Computed values

r2SCAN run on Hf5O2 (C2/c, No. 15) finished: volumetric mass density = 13.42 g cm⁻³, ΔE vs. competing phases = 24 meV/atom, cohesive energy (E_coh) = 7.00 eV atom⁻¹, DOS at the Fermi level = 0.26 per eV per atom
r2SCAN run on In4AuSr (Cmcm, No. 63) finished: volumetric mass density = 8.03 g cm⁻³, ΔE vs. competing phases = 12 meV/atom, cohesive energy (E_coh) = 2.94 eV atom⁻¹, DOS at the Fermi level = 0.27 per eV per atom
r2SCAN run on AlLa2Ge6 (P-3m1, No. 164), non-spin-polarized finished: volumetric mass density = 6.41 g cm⁻³, cohesive energy (E_coh) = 4.24 eV atom⁻¹, DOS at the Fermi level = 0.468 per eV per atom
r2SCAN run on Au6LaSr2 (P6/mmm, No. 191) finished: volumetric mass density = 11.05 g cm⁻³, ΔE vs. competing phases = 14 meV/atom, cohesive energy (E_coh) = 3.93 eV atom⁻¹, DOS at the Fermi level = 0.47 per eV per atom
r2SCAN run on base-centered orthorhombic (BCO) NiTi finished: volumetric mass density = 6.54 g cm⁻³, ΔE vs. competing phases = -32 meV/atom, cohesive energy (E_coh) = 5.07 eV atom⁻¹, DOS at the Fermi level = 0.38 per eV per atom; vs lab value: NiTi (phase not stated): density = 6450 kg/m³
r2SCAN run on Bi4Pd4Zr3 (I-42m, No. 121) finished: volumetric mass density = 9.54 g cm⁻³, ΔE vs. competing phases = -30 meV/atom, cohesive energy (E_coh) = 4.47 eV atom⁻¹
r2SCAN run on ordered BeSnSb0.5P1.5 (C2, No. 5) finished: volumetric mass density = 4.49 g cm⁻³, ΔE vs. competing phases = 52 meV/atom, cohesive energy (E_coh) = 3.54 eV atom⁻¹
r2SCAN run on GaY4N3 (P6_3/mmc, No. 194) finished: volumetric mass density = 5.64 g cm⁻³, ΔE vs. competing phases = 83 meV/atom, cohesive energy (E_coh) = 5.79 eV atom⁻¹, DOS at the Fermi level = 0.22 per eV per atom